| Compound | Space group | Case | Method | Result |
|---|---|---|---|---|
| Al2SiTe | I-42d | - | r2SCAN, harmonic | r2SCAN frequency of the lowest optical mode at Γ (negative values denote imaginary frequencies) 81 cm⁻¹; largest vibrational wavenumber at the Brillouin-zone centre (r2SCAN, LO shift omitted) 470 cm⁻¹; lowest wavenumber of the cell-doubling phonons calculated with r2SCAN (negative if imaginary) 62 cm⁻¹; r2SCAN imaginary soft-mode frequency (most negative value, 0 if none) 0 cm⁻¹; maximum phonon frequency (r2SCAN) 486 cm⁻¹; average phonon frequency (r2SCAN) 233 cm⁻¹ |
| monoclinic HgMgF4 | P2_1/c | - | r2SCAN, harmonic | r2SCAN frequency of the lowest optical mode at Γ (negative values denote imaginary frequencies) 3 cm⁻¹; largest vibrational wavenumber at the Brillouin-zone centre (r2SCAN, LO shift omitted) 532 cm⁻¹; lowest wavenumber of the cell-doubling phonons calculated with r2SCAN (negative if imaginary) -14 cm⁻¹; r2SCAN imaginary soft-mode frequency (most negative value, 0 if none) -14 cm⁻¹; maximum phonon frequency (r2SCAN) 596 cm⁻¹ |
| monoclinic ZnAg2SiSe2S2 | C2 | - | r2SCAN, harmonic | r2SCAN frequency of the lowest optical mode at Γ (negative values denote imaginary frequencies) 43 cm⁻¹; largest vibrational wavenumber at the Brillouin-zone centre (r2SCAN, LO shift omitted) 492 cm⁻¹; lowest wavenumber of the cell-doubling phonons calculated with r2SCAN (negative if imaginary) 19 cm⁻¹; maximum phonon frequency (r2SCAN) 516 cm⁻¹; average phonon frequency (r2SCAN) 184 cm⁻¹; ratio of the frequencies just above and just below the lowest phonon gap in r2SCAN (1 for a gapless spectrum) 1.08 |
| trigonal MoSc2O6 | P321 | - | r2SCAN, harmonic | r2SCAN frequency of the lowest optical mode at Γ (negative values denote imaginary frequencies) 40 cm⁻¹; largest vibrational wavenumber at the Brillouin-zone centre (r2SCAN, LO shift omitted) 816 cm⁻¹; lowest wavenumber of the cell-doubling phonons calculated with r2SCAN (negative if imaginary) 57 cm⁻¹; r2SCAN imaginary soft-mode frequency (most negative value, 0 if none) 0 cm⁻¹; maximum phonon frequency (r2SCAN) 816 cm⁻¹; average phonon frequency (r2SCAN) 376 cm⁻¹ |
| beta-AlGaO3 | - | - | r2SCAN, harmonic | r2SCAN frequency of the lowest optical mode at Γ (negative values denote imaginary frequencies) 131 cm⁻¹; largest vibrational wavenumber at the Brillouin-zone centre (r2SCAN, LO shift omitted) 806 cm⁻¹; lowest wavenumber of the cell-doubling phonons calculated with r2SCAN (negative if imaginary) 94 cm⁻¹; r2SCAN imaginary soft-mode frequency (most negative value, 0 if none) 0 cm⁻¹; maximum phonon frequency (r2SCAN) 921 cm⁻¹; average phonon frequency (r2SCAN) 446 cm⁻¹ |
| monoclinic MgCaLiSiN3 | C2/m | - | r2SCAN, harmonic | r2SCAN frequency of the lowest optical mode at Γ (negative values denote imaginary frequencies) 96 cm⁻¹; largest vibrational wavenumber at the Brillouin-zone centre (r2SCAN, LO shift omitted) 937 cm⁻¹; lowest wavenumber of the cell-doubling phonons calculated with r2SCAN (negative if imaginary) -5 cm⁻¹; maximum phonon frequency (r2SCAN) 990 cm⁻¹ |
| orthorhombic Ta2YN4 | Cmcm | - | r2SCAN, harmonic | r2SCAN frequency of the lowest optical mode at Γ (negative values denote imaginary frequencies) 70 cm⁻¹; largest vibrational wavenumber at the Brillouin-zone centre (r2SCAN, LO shift omitted) 742 cm⁻¹; lowest wavenumber of the cell-doubling phonons calculated with r2SCAN (negative if imaginary) 52 cm⁻¹; r2SCAN imaginary soft-mode frequency (most negative value, 0 if none) 0 cm⁻¹; maximum phonon frequency (r2SCAN) 744 cm⁻¹; average phonon frequency (r2SCAN) 363 cm⁻¹ |
| orthorhombic ZnK2S2 | Ibam | - | r2SCAN, harmonic | r2SCAN frequency of the lowest optical mode at Γ (negative values denote imaginary frequencies) 90 cm⁻¹; largest vibrational wavenumber at the Brillouin-zone centre (r2SCAN, LO shift omitted) 304 cm⁻¹; lowest wavenumber of the cell-doubling phonons calculated with r2SCAN (negative if imaginary) 31 cm⁻¹; r2SCAN imaginary soft-mode frequency (most negative value, 0 if none) 0 cm⁻¹; maximum phonon frequency (r2SCAN) 314 cm⁻¹; average phonon frequency (r2SCAN) 155 cm⁻¹ |
| tetragonal CdRb2GeTe4 | I-42m | - | r2SCAN, harmonic | r2SCAN frequency of the lowest optical mode at Γ (negative values denote imaginary frequencies) 40 cm⁻¹; largest vibrational wavenumber at the Brillouin-zone centre (r2SCAN, LO shift omitted) 222 cm⁻¹; lowest wavenumber of the cell-doubling phonons calculated with r2SCAN (negative if imaginary) 24 cm⁻¹; r2SCAN imaginary soft-mode frequency (most negative value, 0 if none) 0 cm⁻¹; maximum phonon frequency (r2SCAN) 231 cm⁻¹; average phonon frequency (r2SCAN) 95 cm⁻¹ |
| RbAgPS3 | C2/m | - | r2SCAN, harmonic | r2SCAN frequency of the lowest optical mode at Γ (negative values denote imaginary frequencies) 42 cm⁻¹; largest vibrational wavenumber at the Brillouin-zone centre (r2SCAN, LO shift omitted) 619 cm⁻¹; lowest wavenumber of the cell-doubling phonons calculated with r2SCAN (negative if imaginary) 19 cm⁻¹; r2SCAN imaginary soft-mode frequency (most negative value, 0 if none) 0 cm⁻¹; maximum phonon frequency (r2SCAN) 631 cm⁻¹; average phonon frequency (r2SCAN) 211 cm⁻¹ |
| cubic holmium titanate (Ho2Ti2O7) | Fd-3m | - | r2SCAN, harmonic | r2SCAN frequency of the lowest optical mode at Γ (negative values denote imaginary frequencies) 19 cm⁻¹; largest vibrational wavenumber at the Brillouin-zone centre (r2SCAN, LO shift omitted) 792 cm⁻¹; lowest wavenumber of the cell-doubling phonons calculated with r2SCAN (negative if imaginary) 25 cm⁻¹; r2SCAN imaginary soft-mode frequency (most negative value, 0 if none) 0 cm⁻¹; maximum phonon frequency (r2SCAN) 820 cm⁻¹; average phonon frequency (r2SCAN) 341 cm⁻¹ |
| B2 AgMg | Pm-3m | - | r2SCAN, harmonic | r2SCAN frequency of the lowest optical mode at Γ (negative values denote imaginary frequencies) 206 cm⁻¹; largest vibrational wavenumber at the Brillouin-zone centre (r2SCAN, LO shift omitted) 206 cm⁻¹; lowest wavenumber of the cell-doubling phonons calculated with r2SCAN (negative if imaginary) 50 cm⁻¹; r2SCAN imaginary soft-mode frequency (most negative value, 0 if none) 0 cm⁻¹; maximum phonon frequency (r2SCAN) 254 cm⁻¹; average phonon frequency (r2SCAN) 149 cm⁻¹ |
| CuV2O6 | P-1 | - | harmonic phonons (r2SCAN+rVV10, with PBEsol+U's Born charges) | r2SCAN frequency of the lowest optical mode at Γ (negative values denote imaginary frequencies) 123 cm⁻¹; largest vibrational wavenumber at the Brillouin-zone centre (r2SCAN, LO shift omitted) 921 cm⁻¹; lowest wavenumber of the cell-doubling phonons calculated with r2SCAN (negative if imaginary) 56 cm⁻¹; r2SCAN imaginary soft-mode frequency (most negative value, 0 if none) 0 cm⁻¹; maximum phonon frequency (r2SCAN) 963 cm⁻¹; average phonon frequency (r2SCAN) 405 cm⁻¹ |
| monoclinic Ti3O13P3 | P2_1/m | - | r2SCAN, harmonic | r2SCAN frequency of the lowest optical mode at Γ (negative values denote imaginary frequencies) 40 cm⁻¹; largest vibrational wavenumber at the Brillouin-zone centre (r2SCAN, LO shift omitted) 1168 cm⁻¹; lowest wavenumber of the cell-doubling phonons calculated with r2SCAN (negative if imaginary) 11 cm⁻¹; r2SCAN imaginary soft-mode frequency (most negative value, 0 if none) 0 cm⁻¹; maximum phonon frequency (r2SCAN) 1198 cm⁻¹; average phonon frequency (r2SCAN) 490 cm⁻¹ |
| triclinic SnCdGeSbP | P1 | element: Cd | r2SCAN, harmonic | r2SCAN frequency of the lowest optical mode at Γ (negative values denote imaginary frequencies) 37 cm⁻¹; largest vibrational wavenumber at the Brillouin-zone centre (r2SCAN, LO shift omitted) 304 cm⁻¹; maximum phonon frequency (r2SCAN) 314 cm⁻¹; average phonon frequency (r2SCAN) 144 cm⁻¹; ratio of the frequencies just above and just below the lowest phonon gap in r2SCAN (1 for a gapless spectrum) 1.08; r2SCAN ZPE 26.8 meV/atom |
| orthorhombic zinc orthovanadate (Zn3V2O8) | Cmce | - | r2SCAN, harmonic | r2SCAN frequency of the lowest optical mode at Γ (negative values denote imaginary frequencies) 100 cm⁻¹; largest vibrational wavenumber at the Brillouin-zone centre (r2SCAN, LO shift omitted) 899 cm⁻¹; lowest wavenumber of the cell-doubling phonons calculated with r2SCAN (negative if imaginary) 65 cm⁻¹; r2SCAN imaginary soft-mode frequency (most negative value, 0 if none) 0 cm⁻¹; maximum phonon frequency (r2SCAN) 930 cm⁻¹; average phonon frequency (r2SCAN) 371 cm⁻¹ |